Computed values

## CrVO2(OH)2 (P21/c)
r2SCAN+rVV10 results
remark: without scattering by spins
lattice thermal conductivity along a at 300 K by the Boltzmann equation in r2SCAN: 28.28 W/(m K)
lattice thermal conductivity along b at 300 K by the Boltzmann equation in r2SCAN: 27.17 W/(m K)
lattice thermal conductivity along c at 300 K by the Boltzmann equation in r2SCAN: 27.84 W/(m K)
mean lattice thermal conductivity with one isotope of each element at 300 K by the Boltzmann equation in r2SCAN: 27.71 W/(m K)
lattice thermal conductivity in its best direction at 300 K by the Boltzmann equation in r2SCAN: 28.44 W/(m K)

## Pb3Bi2Te6 (R-3m)
derived from perturbation theory for the dielectric response (r2SCAN) results
largest principal refractive index: 5.07
mean Born charge of Bi: 6.33 e

## chalcopyrite silver gallium telluride, temperature: 600, bands: hse06, carriers: holes, doping: 19
perturbation theory (r2SCAN) results
electronic permittivity, as AMSET was given it: 10.0

## C19H52Br (Pmm2)
r2SCAN+rVV10 results
energy of formation: -0.18 eV/atom

## Al2WCN2 (R3m)
r²SCAN results
density: 7.37 g/cm³
energy above competing phases: 228 meV/atom
cohesive energy: 6.31 eV/atom
states at Fermi level: 0.20 per eV per atom

## ScHf2C2 (P-3m1)
r2SCAN+D4 results
net moment: 0.00 μB/atom

## BaSr2Al2Ge2 (Immm)
r²SCAN results
shear modulus: 32 GPa
Young's modulus: 77 GPa

## CaB2C16 (Cmmm)
r2SCAN, Reuss's bound at 300 K results
Reuss bulk modulus at 300 K by r2SCAN: 47.5 GPa